compound; case; theory; remark; log10(k_des/s⁻¹) for molecular desorption at 150 °C
Cu (110), bare; "tricarbonyl(trimethylenemethane)ruthenium adsorbed on a full inhibitor layer of aniline (bound by aniline → C6H6N* + ½ H2; 3.7 per nm²), less one molecule per cell,, lateral cell area: 1.08 nm²"; transition-state theory on rev-vdW-DF2//r2SCAN+rVV10; "not checked against measurements; with estimated vibrations"; 12.3